Computed values

interstitial Cu near the a-HfO₂/a-In₃GaZn₂O₈ interface, amorphous In₃GaZn₂O₈ side of interface 2, depth 0.5 Å, bound to 4 O and 1 Zn in the +3 charge state, 2 O and 1 Zn in the +1 state; r2SCAN (remark: one site in one model; the glass itself may hold the carrier; includes a wider rearrangement of the stack; not converged with the cell's size); thermodynamic charge-state transition energy (+3/+2) measured from the valence band top of amorphous In₃GaZn₂O₈ 0.19 eV